Computed values

Task: estimate the r2SCAN+rVV10 result for monoclinic ordered Hg0.5Cd0.5O in C2/m, No. 12.
Answer: net magnetization 0.00 Bohr magnetons per atom

Q: What does r2SCAN+rVV10 give for orthorhombic HgCd2SeS2 in Cmc2_1, No. 36?
A: The D_calc is 5.98 g/cm^3, the formation energy with respect to competing phases is 29 meV atom⁻¹ and the cohesive energy E_c is 2.61 eV atom⁻¹.

Q: What does r2SCAN+rVV10 give for trigonal Mg3O(OH)4 in P-3m1, No. 164?
A: The theoretical energy gap is 4.75 eV.

Task: estimate the r²SCAN result for LiCaCoF6 in P-31c.
Answer: net magnetization 0.00 Bohr magnetons per atom

Q: What does r2SCAN+U give for monoclinic vanadium sesquioxide (gap: own, wavelength: 589, thickness: 500)?
A: The theoretical optical absorption edge minus bandgap is 0.10 eV, the theoretical Kane energy at the minimum direct band gap is 0.14 eV, the RI at 589 nm is 2.45 and the 589 nm birefringence is 0.509.

Task: estimate the r²SCAN result for rhombohedral KPt2S3 in R-3m, No. 166.
Answer: decomposition energy for release of solid S 0.85 eV per S atom and first-stage gravimetric sulfur release capacity 3.1 %

Q: What does PBEsol+U+V (U and V by linear response) give for monoclinic Sr4Cr3O9 in C2, No. 5 (element: Cr)?
A: The E_g (PBEsol+U+V) is 2.25 eV.

Task: estimate the HSE result for monoclinic CaY2Se4 in P2/m, No. 10.
Answer: theoretical smallest direct gap 1.98 eV

Q: What does r²SCAN give for the (100) surface plane of orthorhombic MgCd2S3 in Cmc2_1, No. 36?
A: The IP is 6.63 eV.

Q: What does r²SCAN give for murchisite (Cr5S6) in P-31c, No. 163?
A: The G-modulus is 26 GPa and the modulus of elasticity is 71 GPa.

Q: What does derived from AFQMC on cohesion (with the RPA's size correction) give for orthorhombic ordered Sr0.75Ca0.25S in Cmmm, No. 65?
A: The correlation energy contribution to cohesion is 1.30 eV atom⁻¹.

Task: estimate the r²SCAN result for tetragonal FeNiPt2 in P4/mmm, No. 123.
Answer: G-modulus 104 GPa and modulus of elasticity 271 GPa

Task: estimate the r2SCAN+rVV10 result for the (100) surface plane of TlSe-type thallium indium disulfide.
Answer: γ_surf 0.35 J m-2

Task: estimate the HSE result for orthorhombic silver(III) oxide (Ag2O3) in Fdd2, No. 43.
Answer: theoretical energy gap 1.75 eV

Q: What does r2SCAN+rVV10 give for hexagonal YPt2In in P6_3/mmc, No. 194?
A: The net magnetization is 0.00 Bohr magnetons per atom.

Q: What does r²SCAN give for the (331) surface plane of cubic lithium zinc antimonide?
A: The γ_surf is 0.43 J m-2.

Q: What does the RPA on formation and cohesion (on r2SCAN's orbitals) give for scheelite-type strontium molybdate in I4_1/a, No. 88?
A: The formation energy in the random phase approximation is -2.65 eV atom⁻¹ and the RPA atomization energy per atom is 5.60 eV atom⁻¹.
Experimentally, it has a formation enthalpy of -1544 kJ/mol.

Task: estimate the r²SCAN result for orthorhombic Sr3Ni2Cu4P6 in Immm, No. 71.
Answer: formation energy -0.71 eV atom⁻¹

Task: estimate the r²SCAN result for monoclinic Fe6GeB2 in C2/m, No. 12.
Answer: formation energy -0.14 eV atom⁻¹

Q: What does r²SCAN give for orthorhombic CdZn4Se4S in Imm2, No. 44?
A: The mean atomic volume is 23.2 Å³ per atom.

Task: estimate the r²SCAN result for the (111) surface plane of tetragonal WRu5Si4 in P4/mmm, No. 123.
Answer: γ_surf 2.32 J m-2

Q: What does PBEsol+DMFT at 600 K with a fixed double counting give for tetragonal Fe2TaAl in P4/mmm, No. 123?
A: The proportion of states on the magnetic ions at the poorer edge of the DMFT band gap, defined as 0 if the gap is absent or set by a broad band is 0.00 %.

Q: What does r²SCAN give for the (011) surface plane of orthorhombic rubidium sulfide (Rb2S) in Pnma, No. 62?
A: The γ_surf is 0.24 J m-2.

Q: What does r²SCAN give for Hf3Pt4Sb4 in I-42m?
A: The D_calc is 11.87 g/cm^3, the formation energy with respect to competing phases is -125 meV atom⁻¹ and the cohesive energy E_c is 5.69 eV atom⁻¹.